Within MS-PBEl, a neutral Al vacancy (site 4 of 4) in MnAl5 in P21/m (36-atom cell, Al-rich) (remark: doubtful: it includes the strain energy of another functional's geometry) is found to have a ΔE$_{f}$ of 1.18 eV.
Within DFT-HSE06, the (11$\bar{2}$0) facet of TlLaSeTe in R3m (film thickness 8.9 Å) is found to have a surface energy per unit area of 0.47 J/m^2.
Within DFT-PBEsol, neutral Ga$_{Zr}$ (site 1 of 2) in AlGaZr$_{6}$ in P$\bar{6}$m2 (relative to the pure elements, supercell of 48 atoms) is found to have a ΔE$_{f}$ of -0.27 eV.
The (11-20) surface of PbS in P63/mmc (8.1 Å film) was studied in DFT-r2SCAN, where its IP equals 4.65 eV. When PbS (Fm-3m) is measured, the ionisation energy is 5 eV (photoemission threshold).
Within DFT-HSE06, Al$_{8}$IrHf$_{2}$ in P4/mmm is found to have a computed band-gap energy of 0.00 eV.
Within DFT (LDA), δ-TiH2 in Fm-3m is found to have a mean Fermi velocity ⟨v$_{F}$⟩ of 1.914 10⁵ m/s.
Within SOGGA, the (100) facet of Fe$_{2}$LaPN in Cmcm (film thickness 7.5 Å) is found to have a computed band-gap energy of 0.00 eV.
The (10$\bar{1}$0) facet of Na$_{2}$KCsTe$_{2}$ in P$\bar{3}$m1 (film thickness 4.6 Å) was studied in DFT-HSE06, where its electron affinity (EA) equals 1.90 eV.
Within rVV10, a 2D form of NiMn$_{2}$O$_{8}$ in P$\bar{3}$ (1 layer thick) is found to have a total magnetic moment per atom of 0.18 μB per atom.
Pb$_{In}$ in AlGa$_{2}$In$_{2}$As$_{5}$ in I$\bar{4}$m2 (substituted fraction x = 1/6) was studied in DFT-PBEsol (remark: doubtful: it relaxed to a cell whose proportions differ from the given one's by over 8%), where its computed HOMO-LUMO gap equals 0.000 eV.
Within PBEsol+DMFT, NbHfPb$_{2}$O$_{6}$ in I4mm is found to have a largest persistent d-electron local moment in the paramagnet of 0.475 μ_B and an instantaneous d-shell moment (maximum over sites) of 1.476 μ_B.
Cu$_{2}$MgCaP$_{2}$ in P$\bar{3}$m1 was studied in rMS-RPBEl (remark: doubtful: it includes the strain energy of another functional's geometry), where its E$_{f}$ equals -0.61 eV per atom.
Ta2RuN3 in P-62m was studied in WC (remark: doubtful: it includes the strain energy of another functional's geometry), where its E$_{f}$ equals -1.08 eV per atom.
The (100) facet of Rh$_{2}$EuGe$_{2}$ in I4/mmm (film thickness 8.2 Å) was studied in HSEsol, where its total magnetic moment per atom equals 1.41 μB per atom.
Within MACE-MPA-0 (machine-learned potential), the (001) facet of IrNa$_{2}$O$_{4}$ in C2/m (film thickness 15.7 Å) is found to have a surface energy per unit area of 0.49 J/m^2.
Within optB88-vdW, MgScAu4Zn2 in R-3m is found to have a N(E) within ~0.4 eV of E$_{F}$ of 0.353 states/eV per atom.